Computed values

amorphous Ga2O3, Ga atom (neighbours O at 1.76, 1.85 and 1.90 Å; H at 1.56 Å; nearest metal Ga at 3.09 Å; 1.56 Å from the defect) at an O vacancy holding one H (charge +1; as H on metal; the missing O was bonded to 4 Ga; nearest metals Ga at 1.8 Å, Ga at 2.1 Å, Ga at 2.2 Å, Ga at 2.3 Å and Ga at 3.4 Å) | LAK on r²SCAN geometries (remark: such values missed their lab check; a learned potential made the glass) | ⁷¹Ga quadrupolar coupling constant C_Q: -27.1 MHz | quadrupolar asymmetry parameter ηQ: 0.36